compound & symmetry & method & result \\
\hline
O₆PbTi₂ & Pbcn & HSEsol & calculated least direct gap 3.61 eV; density 6.77 g/cm³; energy above competing phases 18 meV/atom \\
BiO₃Zn & R3 & strained cells' levels (r²SCAN, without spin-orbit coupling) & holes' deformation potential 1.6 eV \\